First-principles data

At the HISS level, W_In with added H near the a-HfO$_{2}$/a-In$_{3}$GaZn$_{2}$O$_{8}$ interface (distance from interface 1 into the amorphous In$_{3}$GaZn$_{2}$O$_{8}$: 3.0 Å) (remark: one site in one model; a metastable level in HSE06; the glass itself may hold the carrier; the same calculation in HSE06 missed its lab check) shows an E$_{t}$ − E$_{v}$ (+2/+1), a-In$_{3}$GaZn$_{2}$O$_{8}$ of 2.64 eV.
At the HISS level, O vacancy in the vicinity of the a-In$_{3}$GaZn$_{2}$O$_{8}$/a-Al$_{2}$O$_{3}$ interface (4.2 Å from interface 2 in a-Al$_{2}$O$_{3}$, coordinated by 3 Al) (remark: one site in one model; one charge is only metastable; not converged with the cell's size; an unsure charge correction; a lower structure may be missing; the same calculation in HSE06 missed its lab check) shows an E$_{t}$ − E$_{v}$ (+2/+1), a-In$_{3}$GaZn$_{2}$O$_{8}$ of 5.20 eV and an E$_{t}$ − E$_{v}$ (+2/0), a-In$_{3}$GaZn$_{2}$O$_{8}$ of 4.55 eV.